{"compound": "Ta3B2", "space_group": "P4/mbm", "method": "PET-OMat-S (machine-learned potential)", "volume [Å³ per atom]": 12.7}
{"compound": "TiCo2Al5", "space_group": "#139", "method": "HSE06", "volume [Å³ per atom]": 13.5}